## gaseous ZrF3(OH2), name: aquatrifluorozirconium
ωB97M-V//ωB97X-D3(BJ) results
remark: not checked against measurements
first adiabatic ionization energy: 6.24 eV

## gaseous InI, name: indium monoiodide
B2GP-PLYP-D3(BJ)//ωB97X-D3(BJ) results
remark: not checked against measurements; the ion may have a lower form
first adiabatic ionization energy: 8.75 eV

## gaseous SnCl2(OtBu), name: (tert-butoxo)dichlorotin
B2GP-PLYP-D3(BJ)//ωB97X-D3(BJ) results
remark: not checked against measurements; the ion is at best metastable
first adiabatic ionization energy: 7.96 eV

## gaseous HOCO, name: hydroxyformyl radical
ωB97M-V//ωB97X-D3(BJ) results
first adiabatic ionization energy: 7.96 eV
adiabatic electron affinity (AEA): 1.52 eV

## gaseous VCl, name: vanadium monochloride
CCSD(T)//ωB97X-D3(BJ) results
remark: not checked against measurements
first adiabatic ionization energy: 7.35 eV
EA_v: 1.26 eV
adiabatic electron affinity (AEA): 1.29 eV
anion VDE: 1.33 eV

## gaseous MnCp, name: (cyclopentadienyl)manganese
B2GP-PLYP-D3(BJ)//ωB97X-D3(BJ) results
remark: this method's mean absolute error is over its lab check's limit
first adiabatic ionization energy: 6.74 eV

## gaseous GeBr2I2, name: dibromodiiodogermane
B2GP-PLYP-D3(BJ)//ωB97X-D3(BJ) results
remark: not checked against measurements
first adiabatic ionization energy: 9.32 eV
adiabatic electron affinity (AEA): 2.45 eV

## gaseous AlH(iBu), name: hydrido(isobutyl)aluminium
CCSD(T)//ωB97X-D3(BJ) results
first adiabatic ionization energy: 6.17 eV

## gaseous NiCpH, name: (cyclopentadienyl)hydridonickel
ωB97M-V//ωB97X-D3(BJ) results
remark: not checked against measurements
adiabatic IP (cation undergoes rearrangement): 6.96 eV
anion VDE: 1.56 eV

## gaseous GaCl2(NC4H8), name: dichloro(pyrrolidino)gallium
ωB97M-V//ωB97X-D3(BJ) results
remark: not checked against measurements
first adiabatic ionization energy: 8.03 eV
adiabatic electron affinity (AEA): 1.21 eV
anion VDE: 2.38 eV

## gaseous In(NEt2), name: (diethylamido)indium
ωB97M-V//ωB97X-D3(BJ) results
remark: not checked against measurements
first adiabatic ionization energy: 6.74 eV

## gaseous SeO2Br2, name: dibromodioxoselenium
CCSD(T)//ωB97X-D3(BJ) results
remark: not checked against measurements; the ion is at best metastable
first adiabatic ionization energy: 11.12 eV

## gaseous Mo(CO)2(N2), name: dicarbonyl(dinitrogen)molybdenum
ωB97M-V//ωB97X-D3(BJ) results
remark: not checked against measurements; unsure, as CCSD(T) disagrees; a ground state's spin is unsure
first adiabatic ionization energy: 7.08 eV

## gaseous OF, name: oxygen monofluoride
ωB97M-V//ωB97X-D3(BJ) results
first adiabatic ionization energy: 12.68 eV
adiabatic electron affinity (AEA): 2.19 eV

## gaseous GeH3F, name: fluorogermane
B2GP-PLYP-D3(BJ)//ωB97X-D3(BJ) results
remark: not checked against measurements
adiabatic IP (cation undergoes rearrangement): 10.15 eV

## gaseous RuF(OH), name: fluoro(hydroxo)ruthenium
B2GP-PLYP-D3(BJ)//ωB97X-D3(BJ) results
remark: not checked against measurements; a ground state's spin is unsure
first adiabatic ionization energy: 9.48 eV

## gaseous SiMe3(NEt2), name: (diethylamino)trimethylsilane
CCSD(T)//ωB97X-D3(BJ) results
remark: not checked against measurements
first adiabatic ionization energy: 7.47 eV

## gaseous ReMe3, name: trimethylrhenium
r²SCAN-D4//ωB97X-D3(BJ) results
remark: not checked against measurements
first adiabatic ionization energy: 6.34 eV
EA_v: 0.18 eV
adiabatic electron affinity (AEA): 0.31 eV
anion VDE: 0.97 eV

## gaseous PCl(OtBu), name: (tert-butoxo)chlorophosphorus
ωB97M-V//ωB97X-D3(BJ) results
remark: not checked against measurements
first adiabatic ionization energy: 6.98 eV

## gaseous Ir(C2Me2)(CO), name: (2-butyne)(carbonyl)iridium
ωB97M-V//ωB97X-D3(BJ) results
remark: not checked against measurements
first adiabatic ionization energy: 7.04 eV

## gaseous RuCp, name: (cyclopentadienyl)ruthenium
PBE0-D3(BJ)//ωB97X-D3(BJ) results
remark: not checked against measurements
first adiabatic ionization energy: 5.73 eV
EA_v: 0.47 eV

## gaseous CF3CH2I, name: 1,1,1-trifluoro-2-iodoethane
r²SCAN-D4//ωB97X-D3(BJ) results
first adiabatic ionization energy: 9.72 eV

## gaseous SBr2, name: sulfur dibromide
r²SCAN-D4//ωB97X-D3(BJ) results
first adiabatic ionization energy: 8.89 eV

## gaseous TaCl4(NHtBu), name: (tert-butylamido)tetrachlorotantalum
r²SCAN-D4//ωB97X-D3(BJ) results
remark: not checked against measurements; the ion is at best metastable
first adiabatic ionization energy: 8.38 eV